Simulation summary

When TaRh (Pmma) is calculated with DFT (r2SCAN), the a is 13.70 Å, the unit-cell parameter b is 2.848 Å, the cell length c is 4.807 Å, the density is 15.08 g cm⁻³ and the ⟨d_NN⟩ is 2.746 Å.
When Nb5Mo4Co (P4/mmm) is calculated with DFT (r2SCAN), the optical reflectance for 589 nm light is 61.25 %, the refractive index at 589 nm is 3.024, the optical constant k at λ = 589 nm is 3.876, the refractive index at 193 nm is 0.907 and the optical constant k at λ = 193 nm is 3.095.
We ran AM05 on SrCaFeSnO₆ (F-43m) and found that its DOS near E_F (about ±0.2 eV) is 0.416 states/eV per atom, its spin polarization P close to the Fermi level is -49.31 % and its maximum atom-resolved spin moment is 2.938 Bohr magnetons.
We ran PBEsol+SOC on UIr₂Ge₂ (I4/mmm) (under biaxial strain of +1% in the (001) plane) (remark: not the ground state; doubtful) and found that its magnetization M is 0.31 μB/atom.
We ran DFT (PBEsol) on NbMoCo₆ (P4/mmm) (remark: without LO-TO splitting) and found that its highest optical phonon frequency at Γ is 251 1/cm.
When Ag8Fe (I4/mmm) is calculated with EAM (force field) (remark: not the ground state), the wavenumber of the lowest-lying optical phonon at the Brillouin zone centre (negative if imaginary) is 88.53 1/cm.
We ran WC on C4H9NO2Se (P-1) and found that its calculated band-gap energy is 3.76 eV.
We ran DFT (r2SCAN) on PdCu₄Ag₂In₂ (C2/m) and found that its density is 9.741 g cm⁻³, its ⟨d_NN⟩ is 2.650 Å, its a is 9.245 Å, its unit-cell parameter b is 3.571 Å, its cell length c is 8.822 Å and its ∠(a, c) of the conventional cell is 109.3 degrees.
We ran DFT (PBEsol) on Ga3Se3S (R-3m) and found that its E_form is -0.46 eV/atom.
When CCl₂F₃I (Cmce) is calculated with r2SCAN+D3(BJ)-ATM, the volume is 21.2 Å³/atom.
We ran LDA+U on C₁₄H₂₄N₂NiO₁₅P₄ (C2/c) and found that its magnetization M is 0.03 μB/atom.
We ran DFT (LDA) on WSiC2 (R3m) and found that its DOS near E_F (about ±0.2 eV) is 0.395 states/eV per atom and its average Fermi velocity is 3.462 10⁵ m/s.
We ran ωB97X on RbCuF₆ (R-3m) and found that its calculated smallest direct gap is 7.679 eV.
When PbMgSSe (R3m) (at 2 GPa) is calculated with hybrid DFT (HSE06), the calculated smallest direct gap is 1.424 eV.
We ran OFR2 on Ta₂Si (ditantalum silicide) (I4/mcm) (+1.6% [100] uniaxial strain, lateral dimensions fixed) and found that its DOS near E_F (about ±0.2 eV) is 0.547 states/eV per atom.
We ran DFT (r2SCAN) on a two-dimensional structure of GeBiSbTe₄ (+1.2% in-plane biaxial strain) and found that its calculated smallest direct gap is 0.582 eV.